DFT results

With r2SCAN, we obtain for KZn2(BO3)Cl2 (R32) a position of the strongest Raman peak of 93 cm^-1, an area percentage of the strongest Raman peak of 55, a scattering efficiency of the strongest Raman line of 46 ×10⁻⁹ per cm per sr, a total Raman efficiency S<sub>tot</sub> of 84 ×10⁻⁹ per cm per sr and an average electronic contribution to the dielectric constant of 2.40.
With r2SCAN, we obtain for cubic ZrAuIn (No. 216) a position of the strongest Raman peak of 175 cm^-1, an area percentage of the strongest Raman peak of 71, a scattering efficiency of the strongest Raman line of 6000 ×10⁻⁹ per cm per sr, a total Raman efficiency S<sub>tot</sub> of 8400 ×10⁻⁹ per cm per sr and an average electronic contribution to the dielectric constant of 20.70.
Calculations on orthorhombic Zn<sub>2</sub>TaN<sub>3</sub> (No. 36) with r2SCAN yield a position of the strongest Raman peak of 819 cm^-1, an area percentage of the strongest Raman peak of 56, a scattering efficiency of the strongest Raman line of 760 ×10⁻⁹ per cm per sr, a total Raman efficiency S<sub>tot</sub> of 1400 ×10⁻⁹ per cm per sr and an average electronic contribution to the dielectric constant of 6.35.
With r2SCAN, we obtain for tetragonal B<sub>2</sub>SeS<sub>2</sub> (No. 109) a position of the strongest Raman peak of 414 cm^-1, an area percentage of the strongest Raman peak of 34, a scattering efficiency of the strongest Raman line of 600 ×10⁻⁹ per cm per sr, a total Raman efficiency S<sub>tot</sub> of 1800 ×10⁻⁹ per cm per sr and an average electronic contribution to the dielectric constant of 6.17.
With r2SCAN, we obtain for tetragonal AgCu<sub>2</sub>VSe<sub>4</sub> (No. 111) a position of the strongest Raman peak of 225 cm^-1, an area percentage of the strongest Raman peak of 48, a scattering efficiency of the strongest Raman line of 4200 ×10⁻⁹ per cm per sr, a total Raman efficiency S<sub>tot</sub> of 8800 ×10⁻⁹ per cm per sr and an average electronic contribution to the dielectric constant of 7.12.
With r²SCAN+rVV10 and r²SCAN, we obtain for triclinic AsOF<sub>3</sub> (arsenic oxide trifluoride) (No. 1) a position of the strongest Raman peak of 618 cm^-1, an area percentage of the strongest Raman peak of 24, a scattering efficiency of the strongest Raman line of 64 ×10⁻⁹ per cm per sr, a total Raman efficiency S<sub>tot</sub> of 270 ×10⁻⁹ per cm per sr and an average electronic contribution to the dielectric constant of 2.31.
Calculations on Mg2AsN3 (Cmc21) with r2SCAN yield a position of the strongest Raman peak of 838 cm^-1, an area percentage of the strongest Raman peak of 33, a scattering efficiency of the strongest Raman line of 140 ×10⁻⁹ per cm per sr, a total Raman efficiency S<sub>tot</sub> of 430 ×10⁻⁹ per cm per sr and an average electronic contribution to the dielectric constant of 4.40.
With r2SCAN, we obtain for orthorhombic La<sub>3</sub>GaO<sub>6</sub> (No. 36) a position of the strongest Raman peak of 357 cm^-1, an area percentage of the strongest Raman peak of 11, a scattering efficiency of the strongest Raman line of 55 ×10⁻⁹ per cm per sr, a total Raman efficiency S<sub>tot</sub> of 490 ×10⁻⁹ per cm per sr and an average electronic contribution to the dielectric constant of 4.02.
With r²SCAN+rVV10 and r²SCAN, we obtain for 3R-MoTe2 (R3m) a position of the strongest Raman peak of 178 cm^-1, an area percentage of the strongest Raman peak of 94, a scattering efficiency of the strongest Raman line of 9100 ×10⁻⁹ per cm per sr, a total Raman efficiency S<sub>tot</sub> of 9800 ×10⁻⁹ per cm per sr and an average electronic contribution to the dielectric constant of 15.49. Measurements on MoTe2 (2H, P63/mmc) find an electronic permittivity of 20.3 (in the basal plane, infrared reflectivity).
With r2SCAN, we obtain for rhombohedral Zn<sub>3</sub>Ga<sub>2</sub>Se<sub>6</sub> (No. 146) a position of the strongest Raman peak of 126 cm^-1, an area percentage of the strongest Raman peak of 42, a scattering efficiency of the strongest Raman line of 1100 ×10⁻⁹ per cm per sr, a total Raman efficiency S<sub>tot</sub> of 2600 ×10⁻⁹ per cm per sr and an average electronic contribution to the dielectric constant of 6.47.
With r²SCAN+rVV10 and r²SCAN, we obtain for orthorhombic GaAl<sub>4</sub>Sb<sub>5</sub> (No. 44) a position of the strongest Raman peak of 317 cm^-1, an area percentage of the strongest Raman peak of 15, a scattering efficiency of the strongest Raman line of 590 ×10⁻⁹ per cm per sr, a total Raman efficiency S<sub>tot</sub> of 4000 ×10⁻⁹ per cm per sr and an average electronic contribution to the dielectric constant of 10.92.
Calculations on Ag3NbSe2S2 (Cmm2) with r²SCAN+rVV10 and r²SCAN yield a position of the strongest Raman peak of 249 cm^-1, an area percentage of the strongest Raman peak of 18, a scattering efficiency of the strongest Raman line of 610 ×10⁻⁹ per cm per sr, a total Raman efficiency S<sub>tot</sub> of 3300 ×10⁻⁹ per cm per sr and an average electronic contribution to the dielectric constant of 5.19.